CaPt3P (P4/nmm): calculated and measured properties

Superconducting temperature
- calculated, PBEsol + spin-orbit coupling, by McMillan's formula: 4.7 K
- calculated, r2SCAN, by McMillan's formula: 7.5 K
- calculated, r2SCAN, by Allen and Dynes formula: 8.1 K
- calculated, PBEsol + spin-orbit coupling: 4.4 K
- calculated, PBEsol + spin-orbit coupling, by Allen and Dynes formula: 4.9 K
- calculated, r²SCAN: 7.5 K
- experiment: 6.6 K (antiperovskite-based tetragonal)

Band gap
- calculated, r²SCAN: 0.00 eV
- calculated, PBEsol: 0.00 eV
- calculated, r2SCAN+rVV10: 0.00 eV
- experiment: 0 eV (antiperovskite-based tetragonal, a metal, no gap)